scheelite-type MoBaO$_4$, substitutional Cl on the O site; r²SCAN with HSE06 band edges; photoluminescence linewidth at 300 K for recombination of a valence-band hole with the defect in charge state 0: 0.64 eV
B3 BeS, (211) face, outermost layer a half layer of BeS, subsurface BeS; DFT-r2SCAN; average surface energy: 1.10 J/m^2; energy of occupied surface states above the valence band maximum: 1.43 eV; E$_{CBM}$ − E$_{SS}$ (lowest unoccupied surface state): 0.38 eV; mean surface stress (f$_{xx}$ + f$_{yy}$)/2 (tension positive): -0.1 N/m
β-Ca$_2$SiO$_4$, substitutional N on the O site, Wyckoff 4e, fractional coordinates (0.33, 0.75, 0.31), defect formation energy minimized over allowed chemical potentials; r²SCAN with HSE06 band edges; defect formation energy E^f for a mid-gap Fermi level: 1.27 eV
PdBa$_6$N (space group No. 12); r²SCAN+rVV10; magnetisation μ$_{0M}$: 0.018 T; P(E$_F$): 17 %
TeSe$_2$ (space group No. 164); r²SCAN+rVV10; depth of the monolayer conduction band minimum below the vacuum level: 5.07 eV; layer height h from lowest to highest nucleus: 3.32 angstrom; lattice strain on going from bulk to free-standing monolayer: -0.4 %; bulk interlayer spacing: 6.11 angstrom; shortest distance between atoms in adjacent layers: 3.59 angstrom
monoclinic HfO$_2$, Li–N complex ($\mathrm{Li_{i}}$–$\mathrm{N_{O}}$); DFT-r2SCAN (remark: N_O–Li_i(+5) may not be converged); metastable (5+/4+) CTL above the VBM: 0.63 eV
TaSnSe$_4$ (space group No. 15); r²SCAN+rVV10; total DOS at the Fermi energy calculated with SOC: 0.20 per eV per atom
PtSiSb (space group Pbca), Te on Sb's site, in the growth that favours it most; r²SCAN with HSE06 band edges; defect formation energy E^f for a mid-gap Fermi level: 0.30 eV
Cs4MnAs2S8 (space group P-1), (001) surface, ending in Cs over MnS, from the bulk band edges; r²SCAN+rVV10; electron affinity χ: 2.06 eV
Sn$_2$TlBr$_5$ (space group No. 140), (101) face, outermost layer a half layer of Br, subsurface Br and Sn, from the bulk band edges; DFT-HSE06; IP: 6.74 eV
α-Ti (space group No. 194), neutral lattice vacancy, titanium chemical potential at its upper limit; DFT-r2SCAN; defect formation energy: 2.32 eV [experiment: Ti (P63/mmc): vacancy formation energy = 1.27 eV]
YRbS$_2$ (space group No. 166), Y on the Rb site, defect formation energy minimized over growth conditions; r²SCAN+rVV10 with HSE06 band edges (remark: further charges may be stable); ΔE$_f$(q = +2) with the Fermi energy at the VBM: -3.66 eV; ΔE$_f$(q = +1) with the Fermi energy at the VBM: -1.07 eV